Computed values

At the DFT (r2SCAN) level, Hf₃PtSb₂Zr₃ [P-62m] (-1% biaxial strain in the (11-20) plane) shows a lattice parameter a of 7.744 Å, a lattice parameter c of 3.656 Å, a crystal density of 10.81 g/cc, a nearest-neighbor distance averaged over all atoms of 2.836 Å, a shortest bond length from Hf to its first coordination sphere of 2.663 Å and a d_max from Hf to its first coordination shell of 2.671 Å.
At the vdW-DF-cx level, Re4Fe2PtPd3 [P4mm] (remark: doubtful: it includes the strain energy of another functional's geometry) shows an E_form of 0.28 eV atom⁻¹.
At the MACE-MPA-0 (machine-learned potential) level, NiSi₃TaTi [Amm2] shows a polycrystalline shear modulus in the Voigt-Reuss-Hill approximation of 77.56 GPa, a Young's modulus (Voigt–Reuss–Hill average) of 201.7 GPa, a Poisson's ratio (Hill) of 0.300, a longitudinal wave velocity of the polycrystalline aggregate of 6.139 km/s, a shear sound speed (polycrystalline) of 3.280 km/s and an elastic-constant Debye temperature T_D of 449.7 K.
According to HSEsol, CdSbO2F [P21/m] (-2% uniaxial strain along [010]) has a calculated band gap of 3.00 eV.
At the DFT (r2SCAN) level, CuO₈P₂Zn₂ [P-1] (-2.4% biaxial strain in the (100) plane) shows a net magnetization of 0.08 Bohr magnetons per atom.
At the DFT (LDA) level, Cl₅Cs₂In [P4/mmm] (+0.5% uniaxial strain along [100]) shows a calculated direct gap E_g,dir of 2.982 eV.
At the DFT-PBEsol level, PZO [R-3] (+1.5% uniaxial strain along [0001]) (remark: doubtful: it relaxed to a cell whose proportions differ from the given one's by over 8%) shows a calculated band gap of 2.85 eV.
According to DFT-PBEsol, Be₂P₃SbSi₂ [C2] has an E_form of -0.23 eV atom⁻¹.
According to r2SCAN+D3(BJ), Ga₂InSe₄ [Pm] (on the lattice of InGa2S4) has a density of states N(E) averaged over approximately E_F ± 0.4 eV of 0.165 states/eV per atom.
According to DFT-PBEsol, AgF₆Rb₂Tl [C2/m] (-2% uniaxial strain along [100]) (remark: doubtful) has a hole conductivity effective mass (directional harmonic mean) of 1.741 m_e.
At the MACE-MPA-0 (machine-learned potential) level, CrHfMo₂N₄ [P3m1] shows a single-crystal elastic constant C44 of 138.9 GPa, a Poisson's ratio (Hill) of 0.306, a longitudinal wave velocity of the polycrystalline aggregate of 7.047 km/s, a shear sound speed (polycrystalline) of 3.726 km/s and an elastic-constant Debye temperature T_D of 571.9 K.
According to DFT (r2SCAN), Cu₃NiTi₈ [P4/mmm] has a density of states N(E) averaged over approximately E_F ± 0.4 eV of 0.679 states/eV per atom.
According to DFT (r2SCAN), Cu₇W [Fm-3m] has a Poisson's ratio (Hill) of 0.354, a longitudinal wave velocity of the polycrystalline aggregate of 4.872 km/s, a shear sound speed (polycrystalline) of 2.319 km/s and an elastic-constant Debye temperature T_D of 337.0 K.
At the r2SCAN+rVV10 level, IrV₇ [I4/mmm] shows an atomic volume of 13.1 Å³ per atom.
According to rev-vdW-DF2, a 2D sheet of As₂SSb₂Te₅ has an EA of 4.38 eV.
At the WC level, dihafnium silicide [I4/mcm] (+3% uniaxial strain along [100]) shows a density of states N(E) averaged over approximately E_F ± 0.2 eV of 0.414 states/eV per atom.